Computed values

- PbMg2CdZn2Se6 (space group Cm): DFT-PBEsol (remark: doubtful: the cell and its end members may not have kept one structure) ΔH_mix relative to PbCd3Zn2Se6 (Cm) and PbMg3Zn2Se6 (Cm) 4.837 meV per atom